Simulation summary

Calculations on CrMo₃B₄ (Cm) with r2SCAN yield an electronic density of states near the Fermi level (within about 0.4 eV) of 0.484 states/eV per atom and an energy relative to the composition-weighted average of CrB and MoB in their Cmcm forms of 30.35 meV/atom. With HSE06, we obtain for substitutional iridium on the ruthenium site in B20 RuSi (doped with 12.5% iridium) a calculated HOMO-LUMO gap of 0.000 eV, a cell spin magnetic moment of 1 μB and a highest spin moment of any atom of 0.182 μB. Calculations on substitutional sulfur on the oxygen site (site 1 of 2) in MgY₂HfO₆ (R3) (1-in-24 replacement) with r2SCAN+D3(BJ) yield a calculated max. energy gap near E_F of 4.752 eV and a calculated HOMO-LUMO gap of 4.752 eV. Calculations on substitutional gallium on the boron site in Ca₃Pd₉B₂Ge (P-3m1) (1-in-4 replacement) with LDA yield an electronic density of states near the Fermi level (within about 0.4 eV) of 0.330 states/eV per atom. With r2SCAN, we obtain for a neutral Li interstitial in InGa2Al4N7 (R3m) (42-atom cell) a largest displacement magnitude among host-lattice atoms of 0.143 Å. Calculations on Sc4CN (C2/m) with MACE-MPA-0 (machine-learned potential) yield a formation enthalpy of -0.91 eV atom⁻¹. With r2SCAN, we obtain for a neutral Hf vacancy (site 3 of 3) in Hf3Zr3CN3 (P1) (30-atom cell) a mean outward displacement of first-shell atoms from the defect site of 0.111 Å and a largest displacement magnitude among host-lattice atoms of 0.125 Å. With r2SCAN, we obtain for a CaPd₂Au₄(101) slab (I4/mmm) (thickness t = 12.7 Å) a calculated bandgap of 0.00 eV. With optPBE-vdW, we obtain for the (11-20) surface of Ta3W2Mo (P3m1) (9.1 Å film) (remark: doubtful) an electronic density of states near the Fermi level (within about 0.2 eV) of 0.804 states/eV per atom. With PBEsol+D3(BJ), we obtain for a sheet of InSiTe3 (P-31m) (1 layer) an electron affinity (EA) of 4.20 eV. With HSE06, we obtain for the neutral cadmium vacancy (site 2 of 4) in Cd₄HgSSe₄ (Imm2) (30-atom supercell, referenced to the pure elements) (remark: doubtful: it includes the strain energy of another functional's geometry) an E_f of 4.63 eV. Calculations on a Fe₅Sn(10-10) slab (P-3m1) (thickness t = 14.2 Å) with SOGGA (remark: doubtful: it includes the strain energy of another functional's geometry) yield a surface energy per unit area of 2.41 J m-2.